Calculated properties

[MS-B86bl] Ca5Au4Mg in P4/mmm (remark: doubtful: it includes the strain energy of another functional's geometry): enthalpy of formation = -0.6 eV atom⁻¹
[HSE06] Ta5Mo2 in C2/m: enthalpy of formation = -0.2 eV atom⁻¹
[PBEsol] Hf4Mn2Fe3Co3 in P-1: enthalpy of formation = -0.3 eV atom⁻¹
[WC] Ga2Al4As5P in P3m1: enthalpy of formation = -0.4 eV atom⁻¹
[LAK] Sn2SO5 in P-421c (remark: doubtful: it includes the strain energy of another functional's geometry): enthalpy of formation = -1.6 eV atom⁻¹
[PET-OMAD-S (machine-learned potential)] LiZrPd2 in P63/mmc: enthalpy of formation = -0.6 eV atom⁻¹
[RPA@r²SCAN] NaHO in P4/nmm: enthalpy of formation = -1.5 eV atom⁻¹; vs experiment: NaHO (Cmcm): formation enthalpy -425.61 kJ/mol (298.15 K)
[PBEsol] WCo4Pt in F-43m: enthalpy of formation = -0.1 eV atom⁻¹
[LDA] Cs2CdTiO4 in I-4: enthalpy of formation = -2.3 eV atom⁻¹
[PBEsol] Lu2NO in Imma: enthalpy of formation = -2.5 eV atom⁻¹
[r2SCAN] Rb2MgCaF6 in Fm-3m: enthalpy of formation = -3.7 eV atom⁻¹
[PBEsol] Ba3SiO in Pm-3m: enthalpy of formation = -1.2 eV atom⁻¹
[r2SCAN] Li2SnSTe2 in P3m1: enthalpy of formation = -0.6 eV atom⁻¹
[PBEsol] PbHgSe2 in Pnma: enthalpy of formation = -0.3 eV atom⁻¹
[LDA] InBN2 in R3m (remark: doubtful: it includes the strain energy of another functional's geometry): enthalpy of formation = -0.2 eV atom⁻¹
[PBEsol] Mn4NbPtC2 in Immm: enthalpy of formation = -0.2 eV atom⁻¹
[LDA] V5Pd in P4/mmm (remark: doubtful: it includes the strain energy of another functional's geometry): enthalpy of formation = -0.1 eV atom⁻¹
[HSE06] scheelite-type GdAsO4 (remark: doubtful: it includes the strain energy of another functional's geometry): enthalpy of formation = -2.4 eV atom⁻¹
[BEEF-vdW] RbNa5As2 in P3m1: enthalpy of formation = -0.4 eV atom⁻¹
[HSE06] Ga2Al2AsSb3 in Fmm2, Aem2 configuration: enthalpy of formation = -0.3 eV atom⁻¹
[r²SCAN-L] SnPtSSe3 in Pm (remark: doubtful: it includes the strain energy of another functional's geometry): enthalpy of formation = -0.4 eV atom⁻¹
[LDA] MgSc2O in R-3m: enthalpy of formation = -1.8 eV atom⁻¹
[r2SCAN] In4Al2NAs5 in Pm: enthalpy of formation = -0.3 eV atom⁻¹
[WC] COS in R3m (remark: doubtful: it includes the strain energy of another functional's geometry): enthalpy of formation = -0.5 eV atom⁻¹
[LDA] Cd3CaO4 in Cmmm (remark: doubtful: it includes the strain energy of another functional's geometry): enthalpy of formation = -1.8 eV atom⁻¹
[r2SCAN] SiGeO4 in Cmmm: enthalpy of formation = -2.3 eV atom⁻¹
[vdW-DF3-opt2] Te3Se4 in C2/m: enthalpy of formation = 0.1 eV atom⁻¹
[r2SCAN] HfW2N3 in P21/m: enthalpy of formation = -0.6 eV atom⁻¹
[LDA] CdHg3S4 in P-43m (remark: doubtful: it includes the strain energy of another functional's geometry): enthalpy of formation = -0.4 eV atom⁻¹
[HSE06] wolframite-type GaTaO4 in P2/c: enthalpy of formation = -2.5 eV atom⁻¹
[r2SCAN] Co5Fe2 in C2/m (remark: doubtful: it includes the strain energy of another functional's geometry): enthalpy of formation = 0.0 eV atom⁻¹
[LDA] Pb2Cd4Se3Te3 in Cm (remark: doubtful: it includes the strain energy of another functional's geometry): enthalpy of formation = -0.3 eV atom⁻¹